Compound; Symmetry; System; Theory; Result
LiGa2 intermetallic; P63/mmc, hexagonal; -; DFT-r2SCAN; room-temperature resistivity 17.5 micro-ohm cm
NaGeB6; Cmce, orthorhombic; -; DFT-r2SCAN; "density 3.48 g/cm3; formation energy ΔE_cp relative to the most competing phases 31 meV/atom; atomization energy per atom 5.33 eV atom⁻¹"
TbReCo intermetallic; Cmcm, orthorhombic; (110) face; DFT-r2SCAN; electron work function 2.92 eV
BaAg4Cd intermetallic; P-6m2, hexagonal; -; DFT-r2SCAN; net spin moment 0.00 Bohr magnetons per atom